Simulation summary

amorphous Ta0.6Ho0.4O2.1 on 4H-SiC | DFT-r2SCAN (remark: a learned potential made the glass) | dielectric layer mass density 7.651 g/cm^3 | insulator ε_∞ 3.825
amorphous Y0.9B0.1O1.29N0.14 on 4H-SiC | DFT-r2SCAN (remark: a learned potential made the glass) | dielectric layer mass density 4.745 g/cm^3 | insulator ε_∞ 3.858
amorphous In0.6Zn0.4O1.3 on GaN | DFT-r2SCAN (remark: a learned potential made the glass) | dielectric layer mass density 6.324 g/cm^3 | insulator ε_∞ 4.652
amorphous Al0.5La0.5O1.29N0.14 on GaN | DFT-r2SCAN (remark: a learned potential made the glass) | dielectric layer mass density 4.866 g/cm^3 | insulator ε_∞ 3.644
amorphous Hf2Y2O7 on AlGaAs2 | DFT-r2SCAN (remark: a learned potential made the glass; this method failed its lab check) | dielectric layer mass density 7.044 g/cm^3 | insulator ε_∞ 3.930
GaAs covered by Ta0.6Ti0.4O2.3 | DFT-r2SCAN (remark: a learned potential made the glass; this method failed its lab check) | dielectric layer mass density 5.520 g/cm^3 | insulator ε_∞ 4.055
amorphous Sr2Y2O5 on 4H-SiC | DFT-r2SCAN (remark: a learned potential made the glass) | dielectric layer mass density 4.574 g/cm^3 | insulator ε_∞ 3.481
GaN covered by Ta0.9Al0.1O2.4 | DFT-r2SCAN (remark: a learned potential made the glass) | dielectric layer mass density 6.533 g/cm^3 | insulator ε_∞ 3.785